Computed values

KScIn2Br6 in R3; r2SCAN meta-GGA; hole eff. mass (directional harmonic avg.): 2.570 mₑ
CsMgAgSe2 in Cmme; optPBE-vdW; hole eff. mass (directional harmonic avg.): 0.832 mₑ; Hill-averaged shear modulus G_H: 9.30 GPa; Young's modulus E in the Hill approximation: 24.11 GPa; Poisson's ratio from the Hill-averaged bulk and shear moduli: 0.297; longitudinal wave speed c_L in a polycrystal: 2.671 km s⁻¹
TlCaRhI6 in P312; r²SCAN-L (remark: doubtful); hole eff. mass (directional harmonic avg.): 2.709 mₑ
CdZn7S5Se3 in P3m1; r2SCAN meta-GGA; hole eff. mass (directional harmonic avg.): 0.510 mₑ
Ni4SnSiO8 in F-43m; AM05 (remark: doubtful: the gap is so narrow that the bands may be inverted); hole eff. mass (directional harmonic avg.): 1.694 mₑ
La5NaS8 in I-4; GGA-PBEsol (remark: doubtful); hole eff. mass (directional harmonic avg.): 1.047 mₑ
CsNa2SbSe4 in I-42m; DFT-LDA; hole eff. mass (directional harmonic avg.): 2.867 mₑ
Mo2S3Te in Pm; rVV10; hole eff. mass (directional harmonic avg.): 1.000 mₑ; Hill-averaged shear modulus G_H: 30.01 GPa; Young's modulus E in the Hill approximation: 75.08 GPa; Poisson's ratio from the Hill-averaged bulk and shear moduli: 0.251
Cs2SeF4Cl2 in I4/m; GGA-PBEsol; hole eff. mass (directional harmonic avg.): 3.403 mₑ; c44: 2.77 GPa; Poisson's ratio from the Hill-averaged bulk and shear moduli: 0.042; longitudinal wave speed c_L in a polycrystal: 1.590 km s⁻¹; isotropic aggregate V_S: 1.099 km s⁻¹
BaAu2TiTe4 in I222; GGA-PBEsol; hole eff. mass (directional harmonic avg.): 0.268 mₑ
MgCdHg2S4 in I-42m; DFT-LDA; hole eff. mass (directional harmonic avg.): 0.205 mₑ
Sr2SiO4 (strontium orthosilicate) in I4/mmm; r2SCAN meta-GGA; hole eff. mass (directional harmonic avg.): 1.201 mₑ
Ca2ZnO2Br2 in C2/m; GGA-PBEsol; hole eff. mass (directional harmonic avg.): 1.232 mₑ; Hill-averaged shear modulus G_H: 16.65 GPa; Young's modulus E in the Hill approximation: 44.91 GPa; Poisson's ratio from the Hill-averaged bulk and shear moduli: 0.349; longitudinal wave speed c_L in a polycrystal: 4.121 km s⁻¹
BiSb3Ge2O10 in P1; r2SCAN meta-GGA; hole eff. mass (directional harmonic avg.): 3.005 mₑ; highest phonon frequency at q = 0 for the cell used in the calculation: 895.7 1/cm
GeHfO4 in C222_1; r2SCAN meta-GGA (remark: doubtful); hole eff. mass (directional harmonic avg.): 2.655 mₑ
AgCd2GaSeS3 in Cm; r2SCAN meta-GGA; hole eff. mass (directional harmonic avg.): 0.462 mₑ; highest phonon frequency at q = 0 for the cell used in the calculation: 335.7 1/cm; alloy formation enthalpy from the I-42m parent compounds AgCd2GaS4 and AgCd2GaSe4: 3.068 meV per atom
ScInN2 in C2/m; BLYP (remark: doubtful); hole eff. mass (directional harmonic avg.): 0.603 mₑ
Na2GaAlO4 in I-4; r²SCAN+D3(BJ) (remark: doubtful); hole eff. mass (directional harmonic avg.): 2.894 mₑ
NaLaIn2I6 in R3; LAK; hole eff. mass (directional harmonic avg.): 1.385 mₑ
post-aragonite strontium carbonate; r2SCAN meta-GGA (remark: doubtful); hole eff. mass (directional harmonic avg.): 1.705 mₑ
Cd2AgGaTe4 in I-42m; GGA-PBEsol; hole eff. mass (directional harmonic avg.): 0.130 mₑ; Hill-averaged shear modulus G_H: 15.81 GPa; Young's modulus E in the Hill approximation: 42.47 GPa; c11: 58.41 GPa; c12: 38.28 GPa
Al3PAs2 in Imm2; MVS; hole eff. mass (directional harmonic avg.): 0.340 mₑ
ZnCdSn2P2As2 in C2; TASK; hole eff. mass (directional harmonic avg.): 0.176 mₑ
Sn2GeSiO8 in Cmmm; r²SCAN+rVV10; hole eff. mass (directional harmonic avg.): 1.378 mₑ
AlGaAsSb in Cc; TASK; hole eff. mass (directional harmonic avg.): 0.215 mₑ
Sc2In2AlN5 in R3m; DFT-LDA; hole eff. mass (directional harmonic avg.): 0.676 mₑ
Na2CdGeS4 in I-4; GGA-PBEsol (remark: doubtful); hole eff. mass (directional harmonic avg.): 0.677 mₑ
Ag5H4F in R-3m; r2SCAN meta-GGA; hole eff. mass (directional harmonic avg.): 0.257 mₑ
CaTl2GeSe4 in I-42m; BEEF-vdW; hole eff. mass (directional harmonic avg.): 0.624 mₑ; c11: 34.48 GPa; c12: 10.21 GPa; c13: 14.22 GPa; c33: 58.33 GPa
MgHg2WN4 in I-42m; GGA-PBEsol (remark: doubtful: the gap is so narrow that the bands may be inverted); hole eff. mass (directional harmonic avg.): 4.062 mₑ
NaMgCuF6 in P312; TASK (remark: doubtful); hole eff. mass (directional harmonic avg.): 8.079 mₑ
Mg5STe4 in I-4m2; r²SCAN+D3(BJ); hole eff. mass (directional harmonic avg.): 0.534 mₑ